Calculated properties

formula, space group, system, method, remark, energy of substitution [eV]
Pt5NiGe3Si, Amm2, "Sb substituting for Ge (7-fold site), 1 in 9", r2SCAN, -, 0.6
Ge₁₁Si, "P1, #1", "As_Ge (site 7 of 11), 1 in every 22 substituted", PBE, doubtful, 0.2
ordered PtS₀.₄Se₁.₆, "P3̄m1, #164", "Bi_Se (site 2 of 4), 1 in every 32 substituted", rev-vdW-DF2, doubtful: it includes the strain energy of another functional's geometry, 0.7
PdTeSe, "P3m1, #156", "Br_Se, 1 in every 9 substituted", SCAN, doubtful: it includes the strain energy of another functional's geometry, -0.1
Ba2PbHfO6, P4/mmm, "F substituting for O (next to 1 Hf and 1 Pb), 1 in 24", WC, doubtful: it includes the strain energy of another functional's geometry, -1.3
TiNbW₂Al₁₂, "Fmmm, #69", "Hg_Al (next to 8 Al, 1 Nb, 1 Ti and 2 W), 1 in every 24 substituted", SevenNet-0 (machine-learned potential), -, 1.0
CoNi2Si6, Immm, "As substituting for Si (next to 2 Co and 2 Ni), 1 in 24", PBE, doubtful: it includes the strain energy of another functional's geometry, 1.1
ordered Cd₀.₂₅Hg₀.₅Zn₀.₂₅Te, "I4̄, #82", "In_Cd, 1 in every 4 substituted", PBEsol, -, 0.7
HfZr2Se6, P-3m1, "Sc substituting for Zr, 1 in 8", PBE+D3(BJ), -, 0.0
In₆PAs₅, "P2, #3", "Si_As (site 3 of 3), 1 in every 10 substituted", PET-MAD-S 1.6+D3(BJ) (machine-learned potential), -, 1.6
ordered In₀.₅Ga₀.₅P₀.₅As₀.₅, "P4̄m2, #115", "Cd_Ga, ε_biaxial = +1.5%, strain plane (001) in the ordered-cell basis, doping level 1/8", PBEsol, doubtful, 1.0
In₂GaAl₃N₆, "P3m1, #156", "Ge_Al (site 2 of 3), 1 in every 9 substituted", PBE, -, 3.3